{"formula": "V2AlC", "sg": "P63/mmc", "case": "Sn migration by the vacancy mechanism, on Al's site, paired with a vacancy of Al", "xc": "r2SCAN meta-GGA", "magnetic moment of Sn (in the lowest state) [μB]": 0, "relaxation volume (in the lowest state) [Å³]": 3.9, "shortest Sn-V distance (in the lowest state) [Å]": 2.69, "shortest Sn-Al distance (in the lowest state) [Å]": 2.86}